Simulation summary

With r2SCAN+rVV10, we obtain for trigonal CrSeBr (chromium selenide bromide) [P3m1, trigonal] an effective density of states in the valence band at 300 K of 9.1e+19 cm⁻³, a valence-band separation Ev1 − Ev2 within the VBM spin channel of 0.45 eV and a splitting between the highest spin-up and highest spin-down valence states of 0.41 eV.
With r²SCAN, we obtain for monoclinic Ag3AuSn6 [P2_1/c, monoclinic] a nearest-neighbour Ag–Sn distance of 2.79 Å and a nearest-neighbour Au–Sn distance of 2.80 Å.
With r²SCAN, we obtain for tetragonal Ta5Sn2Si [I4/mcm, tetragonal] an interband ε2 averaged over 800–2500 nm of 41.
With r²SCAN, we obtain for orthorhombic CsTcO4 (caesium pertechnetate) [Pnma, orthorhombic] a K0 of 16 GPa.
With r²SCAN, we obtain for trigonal KMnTc2O8 [P-3m1, trigonal] a Fermi-level density of states of 0.42 per eV per atom.
With r2SCAN+rVV10, we obtain for rhombohedral Na3CeU3Se8 [R-3m, rhombohedral] a formation enthalpy of -1.64 eV atom⁻¹.
With r2SCAN+rVV10, we obtain for triclinic C10H8N2O6V2Zn [P-1, triclinic] a bandgap pressure coefficient αP of -104 meV/GPa, a calculated hydrostatic deformation potential of the gap (dE_g/dlnV) of 2.26 eV, a calculated volume deformation potential of the minimum direct band gap of 2.14 eV and a hydrostatic bulk modulus of 21.8 GPa.
With r²SCAN, we obtain for orthorhombic Mg3Pd2As2 [Pbcm, orthorhombic] a formation enthalpy of -0.63 eV atom⁻¹.
Calculations on AuPaBr6 [P-1] with r2SCAN+rVV10 yield a principal component of the electric field gradient at the protactinium site of 27.4 ×10²¹ V/m² and a η of the EFG at Pa of 0.28.
With HSE06, we obtain for triclinic C12H14Cl2N2Pd [P-1, triclinic] a calculated direct band gap of 4.08 eV and a bandgap calculated with spin–orbit coupling (SOC) of 4.04 eV.
With r2SCAN shifted to the HSE06 gap, we obtain for rhombohedral Li4Cu3CrO8 [R-3m, rhombohedral] a calculated excess of the optical onset over the energy gap of 0.01 eV, a direct absorption onset at α = 10 μm⁻¹ of 1.76 eV and a photovoltaic efficiency limit of a 0.5 μm film from direct optical transitions of 29.9 %.
With HSE06, we obtain for monoclinic LiCSO3F3 (LiTf) [P2_1/c, monoclinic] a calculated direct band gap of 8.66 eV and a bandgap calculated with spin–orbit coupling (SOC) of 8.66 eV.
Calculations on cubic ScIrZn4 [F-43m, cubic] with r²SCAN yield a K/μ of 1.60, a longitudinal speed of sound of 5.28 km/s, a S-wave velocity VS of 3.08 km/s, an average sound speed v_avg of 3.42 km/s, a ΘD of 420 K and a glass limit of κ_lat of 1.1 W/m-K.
With r²SCAN, we obtain for MgRh2Al2 [P4/mbm] a hyperbolic window width of 0.00 eV and an interband ε2 averaged over 800–2500 nm of 22.
With r2SCAN+rVV10, we obtain for monoclinic Sr6Te5Se [C2/m, monoclinic] an electron DOS mass mde of 0.93 m_e, a Nc at 300 K of 2.2e+19 cm⁻³, an energy separation to the next conduction band of 0.46 eV, an effective mass of holes of 0.70 m_e, a hole DOS mass mdh of 1.2 m_e and an effective density of states in the valence band at 300 K of 3.3e+19 cm⁻³.
In experiments on Ca3ZrSi2O9 (P21/c), the refractive index is 1.652 (baghdadite, at 589 nm, least principal value). Calculations on baghdadite (Ca3ZrSi2O9) with r2SCAN shifted to the HSE06 gap yield a static index of refraction (electronic only) of 1.73, a high-frequency dielectric constant of 3.01, a refractive index n (λ = 589 nm) of 1.75, an optical birefringence (λ → ∞) of 0.023, a birefringence (λ = 589 nm) of 0.025 and a constringence of 55.
With r²SCAN, we obtain for tetragonal Ag2Au9In [P4/mmm, tetragonal] a calculated energy gap of 0.00 eV.
With r2SCAN+U+rVV10, we obtain for CsNpVCl6 [P312] an unsigned on-site spin magnetic moment (Np, w/ SOC) of 3.55 μ_B and an unsigned on-site spin magnetic moment (V, w/ SOC) of 2.49 μ_B.
With r2SCAN + SOC, we obtain for LiBaBiCl6 [P312] a magnitude of the valence-band spin splitting of 11 meV and a spin splitting of the conduction band of 270 meV.
With r²SCAN, we obtain for hexagonal Ta2ZnC [P6_3/mmc, hexagonal] a Fermi-level density of states of 0.23 per eV per atom.
Calculations on CaNb4O6 [P4/mmm] with r²SCAN yield an imaginary part of the interband dielectric function at 3 eV of 12 and an imaginary part of the interband dielectric function at 5 eV of 6.9.
With r²SCAN, we obtain for orthorhombic VRhIr4 [Cmmm, orthorhombic] an optical dielectric constant (real part, 633 nm) of -15 and an imaginary dielectric function ε2(633 nm) of 47.
With r²SCAN, we obtain for triclinic SrSbF7 [P-1, triclinic] an unsigned quadrupole coupling constant (QCC) of Sb of 75.6 MHz and a frequency of the uppermost Sb NQR line of 22.6 MHz.
With r²SCAN, we obtain for hexagonal RhB (rhodium monoboride) [P6_3/mmc, hexagonal] an optical dielectric constant (real part, 633 nm) of 9.2 and an imaginary dielectric function ε2(633 nm) of 12.
With r²SCAN, we obtain for orthorhombic Sc4SbS2 [Cmcm, orthorhombic] a Fermi-level density of states of 0.37 per eV per atom.
With r2SCAN+rVV10, we obtain for monoclinic AgPbBiSe3 [P2_1/m, monoclinic] an unsigned quadrupole coupling constant (QCC) of Bi of 38.4 MHz and a frequency of the uppermost Bi NQR line of 6.31 MHz.
Calculations on Cr2GeC [R-3m] with r²SCAN yield an average Bader charge of Cr of 1.11 e, an average Bader charge of Ge of -0.64 e and an average Bader charge of C of -1.59 e.
Calculations on orthorhombic Cr2ZrSbO8 [Cmmm, orthorhombic] with r2SCAN+U yield an unsigned quadrupole coupling constant (QCC) of Zr of 43.9 MHz, a frequency of the uppermost Zr NQR line of 13.0 MHz, a principal component of the electric field gradient at the antimony site of 1.03 ×10²¹ V/m², a η of the EFG at Sb of 0.96, an unsigned quadrupole coupling constant (QCC) of Sb of 13.6 MHz and a frequency of the uppermost Sb NQR line of 3.61 MHz.
With r²SCAN, we obtain for monoclinic Sc6Ga3Al [P2_1/m, monoclinic] a formation enthalpy of -0.50 eV atom⁻¹.
Calculations on the 119Sn Mössbauer spectrum of orthorhombic Ba7Sn3N2 [Cmmm, orthorhombic] with r²SCAN yield a mean isomer shift δ with respect to CaSnO3 or SnO2 of 2.06 mm/s.
Calculations on orthorhombic RbRhUSe3 [Cmcm, orthorhombic] with r2SCAN+rVV10 yield a number of electrons in occupied 4p states per Rb atom of 6.0, a mean energy of the filled rubidium 4p states measured from the Fermi level of -11.49 eV, a number of electrons in occupied 4d states per Rh atom of 8.1, a mean energy of the filled rhodium 4d states measured from the Fermi level of -2.36 eV, a number of electrons in occupied 6d states per U atom of 2.8 and a number of electrons in occupied 5f states per U atom of 2.9.
Calculations on Se2F [P1] with r2SCAN + SOC yield a magnitude of the valence-band spin splitting of 0.00 meV, a spin splitting of the conduction band of 5 meV and a conduction-band spin-splitting constant α of 0.07 eV Å.